Y2W [I4/mmm, no. 139] (at 8 GPa) was studied in DFT-r2SCAN, where its (V − V_0)/V_0 equals -11.84 %.
Within r²SCAN+rVV10, Ni2AsI [R3m, no. 160] (at 0.5 GPa) is found to have a (V − V_0)/V_0 of -1.268 %.
Within DFT-r2SCAN, Pd2AgCu2In [P-6m2, no. 187] (at 8 GPa) is found to have a (V − V_0)/V_0 of -4.959 %.
Within DFT-r2SCAN, In2Cu2BiSb [P-4m2, no. 115] (at 2 GPa) is found to have a (V − V_0)/V_0 of -2.720 %.
Within DFT-PBEsol, NiCo5Ge3 [P6_3/mcm, no. 193] (at 4 GPa) is found to have a (V − V_0)/V_0 of -1.721 %.
Ba7Sb3N2 [I4/mmm, no. 139] (at 3 GPa) was studied in DFT-r2SCAN, where its (V − V_0)/V_0 equals -6.694 %.
LaCoSn6 [P4/mmm] (at 1.5 GPa) was studied in DFT-r2SCAN, where its (V − V_0)/V_0 equals -2.280 %.
ScPb2TaO6 [P4/mmm, no. 123] (at 16 GPa) was studied in DFT-r2SCAN, where its (V − V_0)/V_0 equals -7.424 %.
Within DFT-PBEsol, H6VO3F3 [R3m, no. 160] (at 6 GPa) is found to have a (V − V_0)/V_0 of -15.93 %.
4H-tin(IV) sulfide (at 8 GPa) was studied in r²SCAN+D3(BJ), where its (V − V_0)/V_0 equals -13.96 %.
Within DFT-PBEsol, Co4PtPd2Ni3 [P4mm, no. 99] (at 5 GPa) is found to have a (V − V_0)/V_0 of -2.049 %.
In4SeS [R-3m] (at 4 GPa) was studied in DFT-r2SCAN, where its (V − V_0)/V_0 equals -9.094 %.
In6AlP3As4 [R3m] (at 1 GPa) was studied in DFT-r2SCAN, where its (V − V_0)/V_0 equals -1.313 %.
CaMgNiGa2 [P4/mmm, no. 123] (at 6 GPa) was studied in DFT-r2SCAN, where its (V − V_0)/V_0 equals -7.524 %.
Within DFT-PBEsol, Fe3CoAl4 [P4/mmm] (at 2 GPa) is found to have a (V − V_0)/V_0 of -1.009 %.
Cu4Co8Sn3Si [R-3m] (at 8 GPa) was studied in DFT-PBEsol, where its (V − V_0)/V_0 equals -3.619 %.
hexagonal gallium(II) telluride (at 4 GPa) was studied in r²SCAN+D3(BJ), where its (V − V_0)/V_0 equals -10.42 %.
Ti2FePdSb2 [I-42d, no. 122] (at 10 GPa) was studied in DFT-HSE06, where its (V − V_0)/V_0 equals -5.571 %.
Within DFT-HSE06, LuAgS2 [I4_1md, no. 109] (at 1.5 GPa) is found to have a (V − V_0)/V_0 of -2.168 %.
sodium titanium disulfide [P-3m1, no. 164] (at 15 GPa) was studied in DFT-r2SCAN, where its (V − V_0)/V_0 equals -14.60 %.
Within DFT-r2SCAN, LiY2Cu2 [P4/mbm] (at 4 GPa) is found to have a (V − V_0)/V_0 of -6.110 %.
Within DFT-HSE06, InAl5P2As4 [P3m1, no. 156] (at 2 GPa) is found to have a (V − V_0)/V_0 of -2.428 %.
Within DFT-r2SCAN, Nb4GaC2P [P-6m2, no. 187] (at 3 GPa) is found to have a (V − V_0)/V_0 of -1.443 %.
Mn3Ga [P63/mmc] (at 6 GPa) was studied in DFT-PBEsol (remark: not the ground state), where its (V − V_0)/V_0 equals -2.690 %.
Within DFT-PBEsol, Mn3Ge [P63/mmc] (at 8 GPa) is found to have a (V − V_0)/V_0 of -3.476 %.
Within HSE06+D3, monoclinic benzene (C6H6) [P21/c] (at 1 GPa) (remark: doubtful: two programs disagree under rVV10) is found to have a (V − V_0)/V_0 of -8.335 %.
Sr3PbSn2O9 [P-3m1, no. 164] (at 8 GPa) was studied in DFT-HSE06, where its (V − V_0)/V_0 equals -4.526 %.
Within r²SCAN+D3(BJ), TiS2 [R-3m] (at 4 GPa) is found to have a (V − V_0)/V_0 of -8.578 %.
In6GaP2Sb5 [R3m, no. 160] (at 3 GPa) was studied in DFT-r2SCAN, where its (V − V_0)/V_0 equals -5.329 %.
Within DFT-r2SCAN, AgCu2Bi4 [R-3m, no. 166] (at 3 GPa) is found to have a (V − V_0)/V_0 of -4.073 %.
Within r²SCAN+rVV10, W2Pb2S5Se3 [P3m1] (at 1 GPa) is found to have a (V − V_0)/V_0 of -2.687 %.
ErZrBi [P4/nmm, no. 129] (at 3 GPa) was studied in DFT-PBEsol, where its (V − V_0)/V_0 equals -4.109 %.